Simulation summary

Crystal & Symmetry & Case & Method & Defect bond length d_P-N (shortest) [Å] \\
\hline
β-silicon nitride & P6_3/m & phosphorus-titanium pair (P_Si–Ti_Si), defect charge 0, C1 point symmetry & HSE06 at r2SCAN's lattice & 1.583 \\